Calculated properties

| Formula | Space group | experiment | Theory | Remark | Formation enthalpy [eV/atom] |
|---|---|---|---|---|---|
| MgSc4PdCu2 | R-3m | - | r2SCAN+D3(BJ) | doubtful: it includes the strain energy of another functional's geometry | -0.36 |
| Pd2PtB2 | C2 | - | BLYP | doubtful: it includes the strain energy of another functional's geometry | -0.10 |
| KCuS | Pnma | - | r²SCAN | - | -0.88 |
| CaSn2Bi2 | Cmcm | - | DFT-LDA | doubtful: it includes the strain energy of another functional's geometry | -0.34 |
| LaPdAs | P63/mmc | - | GGA-PBEsol | - | -1.25 |
| Fe3Co3Ni | I4mm | - | r²SCAN | - | -0.03 |
| Ti2Nb2CN3 | C2/m | - | GGA-PBEsol | - | -1.38 |
| Ge2TeSeS5 | Cm | - | r2SCAN+rVV10 | - | -0.17 |
| MgYAu2 | P4/mmm | - | r²SCAN | - | -0.78 |
| Mg4Zr4PdAu3In4 | P-43m | - | GGA-PBEsol | - | -0.40 |
| Ta2Pd18In3Ga | I4/mmm | - | MACE-MPA-0 (machine-learned potential) | - | -0.49 |
| PH4I | P4/nmm | formation enthalpy -70 kJ/mol, or -0.121 eV/atom (298 K, relative to white phosphorus) | MACE-MPA-0+D3(BJ) (machine-learned potential) | - | -0.26 |
| Pb3S2I2 | C2/m | - | r²SCAN | - | -0.78 |
| Pt2NiSi4 | R-3m | - | r2SCAN+rVV10 | - | -0.47 |
| m-lanthanum niobate | - | - | SevenNet-l3i5 (machine-learned potential) | doubtful | -3.10 |
| Fr2NiF4 | I4/mmm | - | r²SCAN | - | -2.50 |
| Bi3GaS3Te2Se | Pm | - | r2SCAN+rVV10 | - | -0.41 |
| marcasite iron disulfide | Pnnm | formation enthalpy -169.4 kJ/mol (marcasite, 298 K) | GGA-PBEsol | - | -0.73 |
| Ta2Co3 | Fdd2 | - | r²SCAN | - | -0.07 |
| CsIF | I4/mmm | - | HSE | - | -1.87 |
| Sr4IrS6 | R-3c | - | r²SCAN | - | -1.79 |
| Zr6MoAg | C2/m | - | HSE | doubtful: it includes the strain energy of another functional's geometry | 0.04 |
| Cu4AlGa3Se2Te6 | P1 | - | PBEsol+D3(BJ) | doubtful: it includes the strain energy of another functional's geometry | -0.19 |
| LaPtGe3 | I4mm | - | TM | doubtful: it includes the strain energy of another functional's geometry | -0.82 |